Calculated properties

Crystal & Symmetry & System & Method & Remark & Result & experiment \\
\hline
NdYOs₃Si₃ & P4/nmm & without spin polarization & DFT (r2SCAN) & 4f levels left out & theoretical band gap 0.00 eV & - \\
defect chalcopyrite HgGa₂Te₄ & - & - & DFT (r2SCAN) & - & density 6.17 g/cm³; energy above competing phases -22 meV/atom; cohesive energy 2.55 eV/atom & density = 6.42 g/cm³ (direct experimental density, not x-ray) \\
Ba₂Ag₃O₄Br₂ & I4/mmm & - & DFT (r2SCAN) & - & mass that the first step gives off as O2 2.6 % & - \\
KCdSb & P63/mmc & - & DFT (PBE) & - & density 4.19 g/cm³; energy above competing phases 6 meV/atom; cohesive energy 1.84 eV/atom; states at Fermi level 0.01 per eV per atom & - \\
Mn₅CoGa₂ & P-4m2 & - & DFT (r2SCAN) & - & net moment 0.20 μB per atom & - \\
CoNi2Ge3 & P63/mmc & - & DFT (r2SCAN) & - & energy of formation -0.16 eV per atom & - \\
Li₄FeF₇ & F-43m & - & r2SCAN+U & - & largest atomic moment 4.13 μB; magnetisation 0.00 T; lead of parallel spins over the best other order -1 meV per magnetic atom & - \\
K4(SO4)Te & R3m & - & hybrid DFT (HSE06) & - & theoretical band gap 3.24 eV & - \\
orthorhombic perovskite CsSrCl₃ & - & - & DFT (r2SCAN) & - & density 3.05 g/cm³; energy above competing phases -2 meV/atom; cohesive energy 3.91 eV/atom & - \\
LiNiMnO₄ & Imma & - & DFT (r2SCAN) & - & theoretical band gap 0.47 eV & - \\
CoFeO₂(OH)₂ & P2₁/c & - & r2SCAN+rVV10 & - & density 5.07 g/cm³; energy above competing phases 29 meV/atom; cohesive energy 4.60 eV/atom & - \\
Rb2CrO4 & C2/m & - & hybrid DFT (HSE06) & - & theoretical band gap 4.45 eV & - \\
YPtSi & Pnma & - & DFT (PBE) & - & net moment 0.00 μB per atom & - \\
MoRe₂Se₄ & P-1 & - & DFT (r2SCAN) & - & net moment 0.00 μB per atom & - \\
K₂NaAlH₅ & Amm2 & - & DFT (r2SCAN) & - & density 1.66 g/cm³; energy above competing phases 29 meV/atom; cohesive energy 2.29 eV/atom & - \\
MnO₂ & P2/m & - & r2SCAN+U & - & density 4.85 g/cm³; energy above competing phases 17 meV/atom & MnO2 (phase not stated): density = 4.83 g/cm³ (293 K) \\
Co2NCl & Pna21 & - & r2SCAN+rVV10 & - & net moment 0.00 μB per atom & - \\
CaCdS2 & P4/mmm & - & hybrid DFT (HSE06) & - & theoretical band gap 1.11 eV & - \\
Ag₂MgTiS₄ & C2/m & - & DFT (r2SCAN) & - & volume 20.9 Å³ per atom & - \\
Cs₃AuC₄ & I4/mmm & - & hybrid DFT (HSE06) & - & net moment 0.00 μB per atom & - \\
Be₃ZrN₃ & P-6m2 & - & DFT (r2SCAN) & - & density 4.52 g/cm³; energy above competing phases 156 meV/atom; cohesive energy 5.76 eV/atom & - \\
EuCN₂ & R-3m & - & DFT (r2SCAN) & - & largest atomic moment 6.75 μB; magnetisation 1.23 T; size of the spin polarisation at Fermi level 100 %; lead of parallel spins over the best other order 6 meV per magnetic atom & - \\
C6Cl2F4 & C2/m & - & r2SCAN+rVV10 & - & theoretical least direct gap 3.78 eV & - \\
TlPaSe₃ & Pm-3m & - & r2SCAN+rVV10 & - & theoretical band gap 1.12 eV & - \\
LiScSe₂ & Fd-3m & - & r2SCAN+rVV10 & - & net moment 0.00 μB per atom & - \\
Co₂Ni₂P & P4/nmm & double counting: fixed, kelvin: 600 & PBEsol+DMFT at 600 K with a fixed double counting & - & magnetic ions' share of the states at the poorer edge of the gap by DMFT, taken as 0 if there is no gap or a wide band sets it 0.0 % & - \\
bcc Cr & - & - & DFT (r2SCAN) & - & shear modulus 122 GPa; Young's modulus 266 GPa & shear modulus = 114.72 GPa (cubic, 298 K), Young's modulus = 290 GPa (wire) \\
LiCaAsO₄ & I-4 & - & DFT (r2SCAN) & - & volume 12.2 Å³ per atom & - \\
UFe₂C₂ & P-3m1 & - & DFT (r2SCAN) & - & density 10.45 g/cm³; cohesive energy 6.01 eV/atom; states at Fermi level 0.968 per eV per atom & - \\
MnS & R-3m & - & r2SCAN+rVV10 & - & theoretical least direct gap 2.02 eV & - \\
RbCoO₂ & Cmcm & - & r2SCAN+rVV10 & - & shear modulus 17.1 GPa; Young's modulus 44.9 GPa & - \\
Bi2InTe3Cl3 & Cm & - & r2SCAN+rVV10 & - & energy of formation -0.74 eV per atom & - \\